{"compound": "C11H12O7S", "space_group": "P21/m", "method": "r²SCAN+rVV10", "formation energy [eV per atom]": -0.5}
{"compound": "Pd2Au3Sn2", "space_group": "C2/m", "method": "DFT-r2SCAN", "nearest neighbours (Au–Au) [Å]": 2.71, "nearest neighbours (Pd–Sn) [Å]": 2.81, "nearest neighbours (Pd–Au) [Å]": 2.86}
{"compound": "ordered LaSn0.5Si0.5", "space_group": "Amm2", "system": "119Sn Mössbauer spectrum", "method": "DFT-r2SCAN", "isomer shift against CaSnO3 or SnO2 (Sn) [mm/s]": 1.97, "quadrupole splitting (Sn) [mm/s]": 1.38, "field gradient Vzz (Sn) [×10²¹ V/m²]": -16.1, "field gradient's asymmetry (Sn)": 0.46}
{"compound": "Zr4PbS8", "space_group": "R-3m", "method": "DFT-HSE06", "calculated band gap [eV]": 0.0}